Computed values

hexagonal AgCa2LiP2 [P-6m2] by SevenNet-0 (machine-learned potential) → C44 23.42 GPa, Poisson's ratio (Hill) 0.319, polycrystalline longitudinal sound velocity 5.126 km/s, shear sound speed (polycrystalline) 2.643 km/s, θ_D^el 323.0 K